First-principles data

At the r2SCAN level, CaO₂₄P₆Zr₄ [R3̄, #148] (at 300 K) shows a lattice contribution to the thermal conductivity along c within one grain of size 100 nm of 1.1 W m⁻¹ K⁻¹.